DFT results

compound, case, theory, remark, result
OH-terminated amorphous SiO2 (4.1 OH nm⁻²), "band of the O-H stretch of weakly hydrogen-bonded OH bonded to Si (one mode per cell), simulation cell of 1.5 nm²", HSE06-D3(BJ), "one small patch, and a learned potential made the glass", mean length of the bonds involved in the stretch 0.961 Å
"Si(110), with one H on each top Si atom", "etch step (*Si)(*SiH)2SiBr + HF(g) → (*Si)(*SiH)SiBrF + *SiH2 (HF breaking the Si-Si chain bond), 1.25 nm² cell", HSE06-D3(BJ)//r2SCAN+rVV10, not checked against measurements, reactant adsorption energy (negative if bound) -0.22 eV; energy of the product state with respect to the non-interacting reactants 0.49 eV; reaction energy at the most favourable site found (product relative to separated reactants) 0.45 eV